Q: What does r²SCAN+rVV10 with HSE06 band edges give for orthorhombic AuSn$_4$(010)/rock-salt MgO(100) (remark: this method failed a lab check: a barrier's change between two metals on one substrate)?
A: The n-type Schottky barrier height is 4.16 eV and the p-type Schottky barrier height is 2.53 eV.

Q: What does r²SCAN+rVV10 with HSE06 band edges give for I4/mmm In(001) on P42/mnm MgF2(100) (remark: this method failed a lab check: a barrier's change between two metals on one substrate)?
A: The n-type Schottky barrier height is 1.96 eV and the p-type Schottky barrier height is 7.68 eV.

Q: What does r²SCAN+rVV10 with HSE06 band edges give for an Ag(111) coating on calcite-type MgCO$_3$(10−14)?
A: The n-type Schottky barrier height is 2.73 eV.

Q: What does r²SCAN+rVV10 with HSE06 band edges give for β-Ta$_2$N(0001)/orthorhombic AlGaN$_2$(010) [wurtzite (10-10)], fit 2 (remark: this method failed a lab check: a barrier's change between two metals on one substrate)?
A: The n-type Schottky barrier height is 1.83 eV and the p-type Schottky barrier height is 2.56 eV.